DFT results

With the study of doping limits (r2SCAN, against HSE06's band edges), we obtain for GeSi3 (I-42d) a p-type dopability limit above the valence band edge of -1.47 eV and an upper limit of the Fermi level under n-type doping, measured down from the CBM of -1.03 eV.
Calculations on the silver magnesium hafnium oxide Ag2MgHfO4 (C2/c) with the study of doping limits (r2SCAN, against HSE06's band edges) yield a p-type dopability limit above the valence band edge of 0.40 eV and an upper limit of the Fermi level under n-type doping, measured down from the CBM of 1.56 eV.
With the study of doping limits (r2SCAN+rVV10, against HSE06's band edges), we obtain for ZnIn10Al8SiP20 (P1) a p-type dopability limit above the valence band edge of 0.80 eV, an upper limit of the Fermi level under n-type doping, measured down from the CBM of 0.77 eV and a lower of the two doping limits, each measured into the gap from its band edge of 0.77 eV.
Calculations on NaMg2GaTe4 (I-42m) with the study of doping limits (r2SCAN+rVV10, against HSE06's band edges) yield a p-type dopability limit above the valence band edge of 0.84 eV, an upper limit of the Fermi level under n-type doping, measured down from the CBM of 0.94 eV and a lower of the two doping limits, each measured into the gap from its band edge of 0.84 eV.
Calculations on the magnesium cadmium oxide MgCd3O4 (Cmmm) with the study of doping limits (r2SCAN, against HSE06's band edges) yield a p-type dopability limit above the valence band edge of 0.31 eV and an upper limit of the Fermi level under n-type doping, measured down from the CBM of -1.01 eV.
Calculations on ZnSc2GeS6 (P21/c) with the study of doping limits (r2SCAN, against HSE06's band edges) yield a p-type dopability limit above the valence band edge of 0.91 eV, an upper limit of the Fermi level under n-type doping, measured down from the CBM of 0.33 eV and a lower of the two doping limits, each measured into the gap from its band edge of 0.33 eV.
With the study of doping limits (r2SCAN, against HSE06's band edges), we obtain for SnSiO4 (I4_1/amd) a p-type dopability limit above the valence band edge of 1.67 eV and an upper limit of the Fermi level under n-type doping, measured down from the CBM of -1.06 eV.
Calculations on the potassium copper telluride KCuTe (P6_3/mmc) with the study of doping limits (r2SCAN+rVV10, against HSE06's band edges) yield a p-type dopability limit above the valence band edge of -1.33 eV and an upper limit of the Fermi level under n-type doping, measured down from the CBM of 1.29 eV.
With the study of doping limits (r2SCAN, against HSE06's band edges), we obtain for the rubidium barium tantalum oxide Rb2BaTa2O7 (I4/mmm) a p-type dopability limit above the valence band edge of 1.02 eV.
Calculations on Hf2TeSe3 (C2/m) with the study of doping limits (r2SCAN+rVV10, against HSE06's band edges) yield a p-type dopability limit above the valence band edge of -0.18 eV and an upper limit of the Fermi level under n-type doping, measured down from the CBM of -1.00 eV.
Calculations on AlN (aluminum nitride) (F-43m) with the study of doping limits (r2SCAN, against HSE06's band edges) yield a p-type dopability limit above the valence band edge of 0.44 eV and an upper limit of the Fermi level under n-type doping, measured down from the CBM of -1.59 eV.
Calculations on the lithium barium titanium selenide Li2BaTiSe4 (I-42m) with the study of doping limits (r2SCAN+rVV10, against HSE06's band edges) yield a p-type dopability limit above the valence band edge of 0.22 eV, an upper limit of the Fermi level under n-type doping, measured down from the CBM of 0.90 eV and a lower of the two doping limits, each measured into the gap from its band edge of 0.22 eV.